DFT results

When a (110)-oriented orthorhombic cadmium stannate surface (t$_{film}$ = 9.7 Å) is calculated with HSE06, the γ$_{surf}$ is 1.11 J/m2.

When a (100)-oriented LaIrRhAs$_{2}$ surface [P4/nmm, no. 129] (t$_{film}$ = 6.5 Å) is calculated with r²SCAN, the γ$_{surf}$ is 1.13 J/m2.

When a (100)-oriented Ca$_{2}$PdH$_{4}$ surface [I4/mmm, no. 139] (t$_{film}$ = 3.5 Å) is calculated with GGA-PBEsol, the γ$_{surf}$ is 0.72 J/m2.

When a (110)-oriented Zr$_{2}$PdGa surface [P4/mmm, no. 123] (t$_{film}$ = 6.4 Å) is calculated with r2SCAN+SOC, the γ$_{surf}$ is 1.58 J/m2.

When the (11-20) surface of Rb4BeP2 [R-3m] (8.6 Å film) is calculated with GGA-PBEsol, the γ$_{surf}$ is 0.32 J/m2.

We ran r²SCAN on a (100)-oriented Ag$_{7}$Cu surface [Cmmm, no. 65] (t$_{film}$ = 11.7 Å) and found that its γ$_{surf}$ is 1.10 J/m2.

When a (10$\bar{1}$1)-oriented HfCo$_{2}$P$_{2}$ surface [P$\bar{3}$m1, no. 164] (t$_{film}$ = 13.9 Å) is calculated with rMS-RPBEl (remark: doubtful: it includes the strain energy of another functional's geometry), the γ$_{surf}$ is 1.49 J/m2.

We ran PET-OMat-S (machine-learned potential) on a (10$\bar{1}$1)-oriented Ta$_{3}$Nb$_{4}$Co$_{6}$ surface [R$\bar{3}$m, no. 166] (t$_{film}$ = 4.2 Å) and found that its γ$_{surf}$ is 2.63 J/m2.

When a (11$\bar{2}$0)-oriented ordered Ge$_{0.5}$Si$_{2.5}$C surface [P3m1, no. 156] (t$_{film}$ = 8.4 Å) is calculated with r²SCAN, the γ$_{surf}$ is 0.60 J/m2.

When the (010) surface of PbCd2SeTe2 [Cm] (6.8 Å film) is calculated with HSE06, the γ$_{surf}$ is 0.21 J/m2.

When a (10$\bar{1}$0)-oriented PtAg$_{5}$ surface [P$\bar{6}$2m, no. 189] (t$_{film}$ = 12.8 Å) is calculated with PET-OMAD-S (machine-learned potential), the γ$_{surf}$ is 1.20 J/m2.

Measurements on Pd (fcc, Fm-3m) find a mean surface energy of 2.1 J/m². When a (0001)-oriented palladium surface [R$\bar{3}$m, no. 166] (t$_{film}$ = 6.8 Å) is calculated with r²SCAN, the γ$_{surf}$ is 1.49 J/m2.

We ran SCAN on a (110)-oriented gallium tantalate surface [C2/m, no. 12] (t$_{film}$ = 10.8 Å) (remark: doubtful: it includes the strain energy of another functional's geometry) and found that its γ$_{surf}$ is 0.89 J/m2.

We ran LDA on a (1 1 0)-oriented surface of RbK2P [Fm-3m, no. 225] (14.0 Å thin film) (remark: doubtful: it includes the strain energy of another functional's geometry) and found that its γ$_{surf}$ is 0.36 J/m2.

We ran vdW-DF3-opt1 on a (010)-oriented CsPdTe surface [C2/m, no. 12] (t$_{film}$ = 9.1 Å) (remark: doubtful: it includes the strain energy of another functional's geometry) and found that its γ$_{surf}$ is 0.66 J/m2.

When a (10$\bar{1}$0)-oriented PtCu$_{4}$Ga surface [P$\bar{3}$m1, no. 164] (t$_{film}$ = 7.2 Å) is calculated with AM05 (remark: doubtful: it includes the strain energy of another functional's geometry), the γ$_{surf}$ is 1.53 J/m2.

We ran HSE06 on the (110) surface of alpha-Rb2Te [Pnma] (9.4 Å film) and found that its γ$_{surf}$ is 0.17 J/m2.

We ran GGA-PBEsol on a (100)-oriented RhCoP surface [P4/nmm, no. 129] (t$_{film}$ = 8.7 Å) and found that its γ$_{surf}$ is 2.33 J/m2.

When a (100)-oriented ordered NaIn$_{0.5}$Ga$_{0.5}$Se$_{2}$ surface [I$\bar{4}$, no. 82] (t$_{film}$ = 16.8 Å) is calculated with optB88-vdW (remark: doubtful: it includes the strain energy of another functional's geometry), the γ$_{surf}$ is 0.52 J/m2.

We ran r²SCAN on a (001)-oriented TaW$_{2}$Mo$_{8}$ surface [C2/m, no. 12] (t$_{film}$ = 5.9 Å) and found that its γ$_{surf}$ is 3.58 J/m2.

When a (11$\bar{2}$0)-oriented InSbSe$_{2}$ surface [R$\bar{3}$m, no. 166] (t$_{film}$ = 18.7 Å) is calculated with r2SCAN+rVV10+SOC (remark: doubtful: it includes the strain energy of another functional's geometry), the γ$_{surf}$ is 0.44 J/m2.

We ran r2SCAN+SOC on a (110)-oriented Cs$_{2}$HgF$_{6}$ surface [Fm$\bar{3}$m, no. 225] (t$_{film}$ = 9.6 Å) (remark: doubtful: it includes the strain energy of another functional's geometry) and found that its γ$_{surf}$ is 0.14 J/m2.

We ran LDA on the (100) surface of Sc3SeS2 [Immm] (7.4 Å film) (remark: doubtful: it includes the strain energy of another functional's geometry) and found that its γ$_{surf}$ is 1.25 J/m2.

When a (110)-oriented half-Heusler LiGaSi surface (t$_{film}$ = 10.3 Å) is calculated with PET-OMat-S+D3(BJ) (machine-learned potential), the γ$_{surf}$ is 1.22 J/m2.

We ran HSE06 on the (11-20) surface of MgSc2Pd4Sn [R-3m] (4.6 Å film) (remark: doubtful: it includes the strain energy of another functional's geometry) and found that its γ$_{surf}$ is 1.19 J/m2.

When a (010)-oriented iridium diphosphide surface [P2$_{1}$/c, no. 14] (t$_{film}$ = 14.5 Å) is calculated with rev-vdW-DF2 (remark: doubtful: it includes the strain energy of another functional's geometry), the γ$_{surf}$ is 2.09 J/m2.

We ran GGA-PBEsol on a (10$\bar{1}$0)-oriented LuAgSn surface [P6$_{3}$mc, no. 186] (t$_{film}$ = 8.0 Å) and found that its γ$_{surf}$ is 1.41 J/m2.

When a (101)-oriented Rh$_{2}$PdSi$_{2}$ surface [P4/mbm, no. 127] (t$_{film}$ = 10.3 Å) is calculated with r2SCAN+D3(BJ)-ATM (remark: doubtful: it includes the strain energy of another functional's geometry), the γ$_{surf}$ is 2.18 J/m2.

We ran SOGGA on the (11-20) surface of SrPb2Te3 [P-3m1] (11.5 Å film) and found that its γ$_{surf}$ is 0.51 J/m2.

We ran optPBE-vdW on a (11$\bar{2}$0)-oriented ZrNiCuAl surface [P$\bar{6}$m2, no. 187] (t$_{film}$ = 6.2 Å) (remark: doubtful: it includes the strain energy of another functional's geometry) and found that its γ$_{surf}$ is 1.89 J/m2.

We ran r²SCAN on a (10$\bar{1}$0)-oriented Ga$_{3}$Al$_{2}$SbN$_{3}$As$_{3}$ surface [P31m, no. 157] (t$_{film}$ = 10.3 Å) and found that its γ$_{surf}$ is -0.14 J/m2.

When a (10$\bar{1}$1)-oriented CaSn$_{2}$Bi$_{2}$ surface [R$\bar{3}$m, no. 166] (t$_{film}$ = 11.6 Å) is calculated with PET-OMat-S (machine-learned potential), the γ$_{surf}$ is 0.61 J/m2.